DFT results

At the PBE+D3(BJ) level, orthorhombic chromium(VI) oxide in Ama2, No. 40 (-3.6% biaxial strain in the (001) plane, other dimensions held) (remark: doubtful) shows a directionally averaged hole effective mass (harmonic mean) of 2.363 m_0.
According to LDA, orthorhombic Sn2SiGeO8 in Immm, No. 71 has a directionally averaged hole effective mass (harmonic mean) of 1.380 m_0.
According to LDA, monoclinic In6TeSe2S3 in Cm, No. 8 (-2.4% uniaxial strain along [100]) (remark: doubtful: the gap is so narrow that the bands may be inverted) has a directionally averaged hole effective mass (harmonic mean) of 0.114 m_0.
According to PBE+D3(BJ), WSSe in P-3m1 (remark: doubtful: the gap is so narrow that the bands may be inverted) has a directionally averaged hole effective mass (harmonic mean) of 0.928 m_0.
At the PBEsol level, rhombohedral Zr5SiN8 in R-3m, No. 166 (remark: doubtful) shows a directionally averaged hole effective mass (harmonic mean) of 0.601 m_0.
According to PBE, Al2TaNbO8 in Cm (-0.75% biaxial strain in the (001) plane) has a directionally averaged hole effective mass (harmonic mean) of 2.886 m_0, a strain energy per atom of 1.799 meV per atom and an average in-plane stress (σ_xx + σ_yy)/2 (tensile > 0) of -2.854 GPa.
According to r2SCAN+rVV10, HfZr3Se8 in P-4m2 has a directionally averaged hole effective mass (harmonic mean) of 0.309 m_0.
According to PBE+D3(BJ), bayerite H3AlO3 (-1% biaxial strain in the (100) plane) (remark: doubtful) has a directionally averaged hole effective mass (harmonic mean) of 1.488 m_0.
According to PBEsol, cubic perovskite calcium titanium oxide (at 1.5 GPa) (remark: doubtful) has a directionally averaged hole effective mass (harmonic mean) of 1.120 m_0.
According to r2SCAN, monoclinic BaSnS2 in P21/c, No. 14 (+2% uniaxial strain along [010], other dimensions held) has a directionally averaged hole effective mass (harmonic mean) of 0.500 m_0, a strain energy per atom of 1.578 meV per atom and an axial stress under uniaxial loading (tensile positive) of 0.819 GPa.
At the PBEsol level, orthorhombic CdBiS2Cl in Pnma, No. 62 (-3% biaxial strain in the (100) plane) shows a directionally averaged hole effective mass (harmonic mean) of 3.479 m_0, a strain energy per atom of 9.088 meV per atom and an average in-plane stress (σ_xx + σ_yy)/2 (tensile > 0) of -2.024 GPa.
According to LDA, WMoS2Se2 in P-6m2 (-0.5% uniaxial strain along [1-100]) has a directionally averaged hole effective mass (harmonic mean) of 0.726 m_0, a strain energy per atom of 0.306 meV per atom and an axial stress under uniaxial loading (tensile positive) of -1.093 GPa.
At the MS2 level, CsCl-type thallium(I) chloride shows a directionally averaged hole effective mass (harmonic mean) of 0.392 m_0. As measured, TlCl (Pm-3m) has a hole mass of 0.98 m_e (along perpendicular to [100], polaron mass, X point, perpendicular to 100, cyclotron resonance).
At the PBE level, hexagonal Sn3Ge3N8 in P-6, No. 174 (+2% uniaxial strain along [1-100]) (remark: doubtful) shows a directionally averaged hole effective mass (harmonic mean) of 2.544 m_0.
At the WC level, orthorhombic Ba3HfTi2O9 in Pmm2, No. 25 (+1.6% biaxial strain in the (001) plane) (remark: doubtful) shows a directionally averaged hole effective mass (harmonic mean) of 1.221 m_0.
At the PBEsol level, rhombohedral cadmium zirconate in R3c, No. 161 shows a directionally averaged hole effective mass (harmonic mean) of 2.265 m_0, a G_H of 66.76 GPa, a Hill-averaged Young's modulus of 177.9 GPa, an elastic constant C11 of 297.9 GPa and an elastic constant C12 of 159.8 GPa.